DFT results

Calculations on 8H hexagonal perovskite Ta₃Ba₄LiO₁₂ (crystal structure from r2SCAN with D4 dispersion) with DFT (r2SCAN) yield an electronic permittivity of 4.34.